When the reaction O-H* + Si2Cl6 → O-Si(SiCl3)Cl2* + HCl on methylated amorphous SiO2 with 2.8 × 10¹⁴ Si-CH3/cm² and 1.4 × 10¹⁴ OH/cm² (SiOCH model) (1.45 nm² cell, gas at 10 Pa) is calculated with transition-state theory on HSE06-D3(BJ)//r2SCAN+rVV10 (remark: r2SCAN+rVV10 missed its lab check on sticking probabilities; one patch of a glass that a learned potential made; the slab may have a lower form), the Arrhenius activation energy of the reaction from the adsorbed state (250 °C) is 0.84 eV, the log10 of the rate constant of the reaction from the adsorbed state in s⁻¹ (250 °C) is 2.9, the log10 of the reverse rate constant in s⁻¹ (250 °C) is 0.6 and the log10 of the reaction probability per collision (250 °C) is -8.1.

We ran ωB97M-V//ωB97X-D3(BJ) on the gas-phase dissociation MoOCl3⁻ → MoCl3 + O⁻ (remark: not checked against measurements; unsure, as CCSD(T) disagrees) and found that its dissociation energy at 0 K is 7.58 eV.

We ran ωB97X-D3(BJ) on gaseous GaFI2 (name: fluorodiiodogallium) and found that its Ga-F distance is 1.746 Å, its Ga-I distance (center to ligand) is 2.428 Å, its F-Ga-I angle is 117 degrees and its I-Ga-I angle is 125 degrees.

When zinc- and zirconium-codoped wurtzite Al0.75Sc0.25N, with 8.33% and 8.33% of cation sites occupied, respectively (stress-free, one quasi-random Al28Sc12Zr4Zn4N48 cell) is calculated with r2SCAN, the longitudinal sound speed along c at open circuit is 8.24 km/s.

When a Ga atom (neighbours O at 1.83, 1.86 and 1.88 Å; nearest metal Ga at 3.12 Å; 1.86 Å from the defect) with the most spin in its sphere at an O vacancy (charge +1; the missing O was bonded to 3 Ga; nearest metals Ga at 1.9 Å, Ga at 2.1 Å, Ga at 2.4 Å, Ga at 2.8 Å and Zn at 3.1 Å) in amorphous Ga-Zn oxide (Ga:Zn = 2:1) is calculated with r2SCAN (remark: not checked against measurements; a learned potential made the glass; this method's Ga and In couplings were 30 to 70% too small in two measured radicals; the isotropic part lacks core polarization; this form is never the stable one in HSE06), the isotropic ⁶⁹Ga hyperfine coupling is 1789 MHz, the principal ⁶⁹Ga hyperfine value (smallest in size) is 1729 MHz, the principal ⁶⁹Ga hyperfine value (middle in size) is 1729 MHz and the principal ⁶⁹Ga hyperfine value (largest in size) is 1910 MHz.

We ran HISS on a Si dangling bond (backed by three Si, a centre of the Pb family) with added S near the interface of Si4O5N2 on a Si(001) substrate (0.9 Å into the Si from interface 1) (remark: one site in one model; the site was built around H, so may be tight; a lower structure may be missing; the passivant also bonds to other atoms; includes a wider rearrangement of the stack; not checked against measurements) and found that its binding energy (positive if bound) relative to a free S atom (charge +1 before and after) is 4.28 eV, its binding energy (positive if bound) relative to a free S atom (Fermi level at the VBM of Si) is 4.22 eV and its binding energy (positive if bound) relative to a free S atom (Fermi level at mid-gap of Si) is 3.51 eV.

We ran rev-vdW-DF2 on AlH2(dmap) adsorbed on Cu(111) (dmap: 1-dimethylamino-2-propoxide) (remark: this method missed its lab check on binding energies; some starts fell apart, so it may be short-lived) and found that its harmonic free energy of adsorption at 10 Pa (200 °C) is -0.29 eV, its harmonic free energy of adsorption at 10 Pa (300 °C) is -0.01 eV and its harmonic free energy of adsorption at 10 Pa (400 °C) is 0.26 eV.

When a surface Al atom (bonded to 6 Ru and 3 Al, and to Ta of the adsorbate; 0.1 Å below the adsorbate-free surface's top heavy atom) beside reacted Ta(NMe2)5 (split into C8H24N4Ta (on Al and Ru), C2H5N (on Al and Ru) and H (on Ru)) on bare RuAl(110) (coverage 1.00 per nm²) is calculated with PBEsol ΔSCF on r2SCAN+rVV10 geometries (remark: its lab check passed, but had no case like this; its calibration, in a metal, may not carry over; other products may be lower), the core-level Al 2p3/2 binding energy (from the Fermi level, calibrated to one measured line) is 71.81 eV.

When face-centred cubic rhodium (100) surface carrying one fluorine adatom per surface cell (116 Å² surface cell) is calculated with r2SCAN, the mean Rh-F bond length between added atoms and the substrate is 2.09 Å.

When tetragonal Zr2Al [I4/mcm, tetragonal] ((001) top surface, current along [100], single crystal with fully diffuse surfaces) is calculated with r2SCAN + a Boltzmann size-effect model (remark: not checked against measurements; its bulk resistivity comes from a calculation that missed its lab check), the square-wire resistivity at 295 K (5 nm wide) is 78.7 μΩ cm, the square-wire resistivity at 295 K (10 nm wide) is 64.8 μΩ cm and the square-wire resistivity at 295 K (20 nm wide) is 58.2 μΩ cm.

We ran B2GP-PLYP-D3(BJ)//ωB97X-D3(BJ) on gaseous GeMe2Br (name: bromodimethylgermanium) (remark: not checked against measurements) and found that its vertical ionization energy is 7.86 eV, its adiabatic ionization energy is 6.83 eV, its vertical electron affinity is 1.24 eV, its adiabatic electron affinity is 2.07 eV and its anion vertical detachment energy is 2.67 eV.

We ran transition-state theory on r2SCAN+rVV10 (no better than guessing on published processes) on the initial uptake of HfCl4 after the inhibitor butanal (100 Pa; a layer with a one-molecule gap in each cell wherever it stays) on clean Co(0001) compared with amorphous SiO2 with an OH density of 4.1 nm⁻² (precursor at 10 Pa) (remark: this method missed its lab check on sticking probabilities; first steps on ideal surfaces, not a film's selectivity; one patch of a glass that a learned potential made; the slab has a lower form; this approach missed its lab check on selectivity; uptake on Co(0001) is rough) and found that its log10 of the uptake rate on Co(0001) over that on SiO2 (150 °C) is -8.1 and its log10 of the uptake rate on Co(0001) over that on SiO2 (250 °C) is -7.4.

We ran LAK on r2SCAN geometries on Sb-doped SiGe (F-43m, 8.7×10²⁰ cm⁻³, 3.7% of Ge sites substituted) (ordered alloy, periodic array of neutral dopants, at the undoped r2SCAN lattice, no spin-orbit coupling) (remark: not checked against measurements) and found that its shift of the valence band edge on doping (aligned at the host's cores) is -0.052 eV, its spectral weight kept by the valence band edge is 100 %, its share of the valence band edge on Sb is 2.8 %, its shift of the conduction band edge on doping (aligned at the host's cores) is -0.067 eV, its spectral weight kept by the conduction band edge is 99 % and its share of the conduction band edge on Sb is 5.1 %.

We ran rev-vdW-DF2//r2SCAN+rVV10 on the reaction BH2* + H* → BH* + H2(g) (elimination from an adsorbed fragment; the group's H leaves with the other site's H, and its B atom bonds to that site) at two bonded surface atoms (Si-BH2 and Si-H) on otherwise H-passivated Si(110) surface (1.25 nm² cell) (remark: not checked against measurements; an unconfirmed saddle) and found that its activation barrier is 1.89 eV and its reverse barrier (from the adsorbed products) is 0.17 eV.

When an O atom (bonded to 2 Si at 1.61 to 1.68 Å with an angle of 148°; 3.4 Å from the defect's centre; 0.5 Å into the amorphous SiO2 from the interface) at a Si dangling bond (backed by three Si, a centre of the Pb family) (charge -1; 0.6 Å into the Si from the interface) in a stack of nitrided SiO2 on Si(110) is calculated with HSE06 (remark: one small model of the interface), the intrinsic-atomic-orbital (IAO) charge of O (ground state) is -0.90 e.

We ran r2SCAN+rVV10//rev-vdW-DF2 on SiHBr3 adsorbed on Si-terminated HfSi(210) (axes b < c < a) (remark: the same calculation in rev-vdW-DF2 missed its lab check; some starts fell apart, so it may be short-lived) and found that its adsorption energy (negative if bound) is -2.06 eV and its formation energy (against HBr(g), SiH4(g) and H2(g)) is -4.46 eV.

When the rearrangement of adsorbed Ta(CH3O)3(NH) to adsorbed Ta(CH3OH)(CH3O)2N on the N-terminated (10-11) surface of ε-TaN is calculated with rev-vdW-DF2 (remark: this method puts whole depositions too far uphill), the reaction energy (each species adsorbed separately) is 0.81 eV.

We ran r2SCAN-D4//ωB97X-D3(BJ) on the gas-phase ligand exchange WF6 + Zn(C2H5)2 → W(C2H5)F5 + Zn(C2H5)F (remark: not checked against measurements) and found that its reaction enthalpy at 298 K is 45.3 kJ/mol.

We ran ωB97M-V//r2SCAN+rVV10 on the reaction NH2* + aniline → NHPh* + NH3 on (3 NH2 + 1 NH3) per 4 top Al atoms on AlN(0001) (1.00 nm² cell) (remark: not checked against measurements; the polar slab has an unscreened field) and found that its reaction energy (from the separated reactants to the adsorbed products) is -0.01 eV.

We ran transition-state theory on RPBE//r2SCAN+rVV10 on the reaction SiH4(g) → SiH3* + H* (dissociative adsorption; SiH3 goes to the Ge atom and H to the Si atom) at two bonded surface atoms (bare Si and bare Ge) on H-terminated Si(110) except at the reaction site (1.25 nm² cell) (remark: r2SCAN+rVV10 missed its lab check on barriers) and found that its log10 of the rate of crossing the barrier in s⁻¹ (from the gas at 1 Torr, per free site, 400 °C) is -2.6, its log10 of the rate of crossing the barrier in s⁻¹ (from the gas at 1 Torr, per free site, 600 °C) is -1.4, its log10 of the rate of crossing the barrier in s⁻¹ (from the gas at 1 Torr, per free site, 800 °C) is -0.6 and its log10 of the rate of crossing the barrier in s⁻¹ (from the gas at 1 Torr, per free site, 1000 °C) is 0.0.

We ran LAK on r2SCAN geometries on an O atom (bonded to 1 In and 3 Zn at 1.87 to 2.18 Å) in amorphous In-Ga-Zn-O (In:Ga:Zn = 1:1:2) (defect-free, quenched sample 1) (remark: such values missed their lab check; a learned potential made the glass) and found that its quadrupole coupling C_Q of ¹⁷O is -2.99 MHz.

We ran PBE0-D3(BJ) on r2SCAN+rVV10 geometries on the reaction Si-CH3 + H2 → Si-H + CH4 of one molecule with one Si-CH3 bond in porous organosilicate glass (SiCOH) with two methyl groups to three Si (modelled as Si27C18O45H54) (at one 1.84 Å bond picked as typical, with the attacked Si bonded to 3 O and 1 C, and the leaving C to 3 H and 1 Si at angles of 111°, 111° and 111° to the bond) (remark: not checked against measurements; the glass is a bond-switching model) and found that its energy of the molecule beside the bond before it reacts (relative to the free gas and the empty glass) is -0.10 eV.

When cleavage of the FeCl2(CO)–CO bond in gas-phase FeCl2(CO)2 is calculated with r2SCAN-D4//ωB97X-D3(BJ) (remark: not checked against measurements), the bond dissociation energy at 0 K is 0.79 eV.

When a (001)-oriented LaNiO3/P4mm-KNbO3/LaNiO3 heterostructure with LaO-terminated electrodes under short-circuit boundary conditions (17 cation planes thick, ending in NbO2, cubic perovskite LaNiO3 strained to fit the film, abrupt single-domain model) is calculated with PBEsol with a finer k-mesh on r2SCAN+rVV10 geometries (remark: the same calculation in r2SCAN+rVV10 missed its lab check; sensitive to the k-mesh; carriers spilled into the film in r2SCAN+rVV10, so barriers and fields reflect a pinned band edge, not the interface; rough, as the potential in the film isn't linear; includes any change in the interface's bonding), the change in the electron barrier on polarization switching (pointing away from the electrode minus toward it) is 0.12 eV.